Calculated properties

Compound, Space group, Method, Result, lab value
(112) α-KHF2 surface, #140, r2SCAN+rVV10, surface energy γ 0.3 J m⁻², -
elpasolite Rb2NaAlF6, -, r2SCAN, formation enthalpy -3.5 eV/atom, -
"GaSb with 10^20.7 beryllium dopant atoms per cubic centimetre, synthesized at 700 °C with the anion share set to 1", -, r2SCAN, log10 of the hole concentration in cm⁻³ 20.69; log10 of the solubility limit in cm⁻³ 20.65, -
Nb5Ga4, P63/mcm, r2SCAN, mass density 8.28 g/cm3; energy relative to the most stable decomposition products 16 meV/atom; E_coh 5.26 eV/atom; DOS(EF) 0.37 per eV per atom, -
NaTaO3, #148, TASK, calculated electronic band gap 5.9 eV, "NaTaO3 (perovskite, Pnma): band gap 4.0 eV (powder, solid-state synthesis at 850 °C)"
"CH3/Ge2/H stack (strain +1.5%, hole sheet density 8E12 cm-2)", -, "LDA (rigid bands)", Stark shift ΔEg 4 meV; gate electrode voltage -0.130 V; capacitance-equivalent SiO₂ thickness 1.70 nm, -
LiAl(CO3)2, #148, HSE06, calculated minimum direct band gap 7.46 eV; mass density 2.92 g/cm3, -
BOF, #31, r2SCAN+D4, mean atomic volume 9 Å³ per atom, -